We ran HSE06 on Sc2SnGeO5 (space group P3m1) and found that its calculated smallest direct gap is 0.477 eV.

We ran r2SCAN+D3(BJ) on SeOH₂ (space group Pca2₁, #29) (at 3 GPa) and found that its calculated smallest direct gap is 2.332 eV.

When WTeO6 (space group Cmmm) (-1.6% biaxial strain in the (100) plane) is calculated with PBE0@PBE, the calculated smallest direct gap is 3.828 eV.

When LiSeAsS (space group Cm, #8) (biaxial ε∥ = -1%, (100) plane) is calculated with SCAN, the calculated smallest direct gap is 0.723 eV.

We ran BEEF-vdW on AuTl₂I₃Br₂ (space group P-1, #2) and found that its calculated smallest direct gap is 0.457 eV.

When As₂S₂Se (space group R-3m, #166) (biaxial ε∥ = +0.75%, (0001) plane) is calculated with SOGGA, the calculated smallest direct gap is 0.854 eV.

When BiInSe₂ (space group R3m, #160) is calculated with DSH (remark: doubtful: the k-points may have missed a band edge, or a crossing of bands), the calculated smallest direct gap is 0.597 eV.

When bismuth oxyselenide (space group I4/mmm, #139) is calculated with LAK, the calculated smallest direct gap is 1.745 eV.

We ran HSE06 on SrTaH7 (space group P21/m) (at 9 GPa) and found that its calculated smallest direct gap is 2.168 eV.

We ran HSE06 on FeBe₄Ge (space group F-43m, #216) (at the lattice parameters of Be₄FeSi) and found that its calculated smallest direct gap is 0.302 eV.

We ran B1WC on stannic sulfide (space group P2₁/c, #14) (biaxial ε∥ = -3%, (100) plane) and found that its calculated smallest direct gap is 2.995 eV. Experiment gives unstrained SnS2 (CdI2 type, P-3m1) a smallest direct gap of 2.88 eV (single crystal, forbidden direct transitions, optical absorption).

We ran HSE06+D3(BJ) on C10H6Ga2F4N4 (space group C2/m) (+3% uniaxial strain along [001], other dimensions held) and found that its calculated smallest direct gap is 5.064 eV.